Cu6SnMoS8 (F-43m), at 4 GPa | HSE06 | unit-cell parameter a: 10.66 angstrom | volumetric mass density: 4.672 g cm⁻³ | mean NN distance: 2.268 angstrom | minimum distance from S to its nearest neighbors: 2.233 angstrom | d_max from S to its first coordination shell: 2.388 angstrom | dilatation ΔV/V: -5.860 % [lab value: Cu6SnMoS8 (hemusite) at ambient pressure: density = 4.47 g/cm³]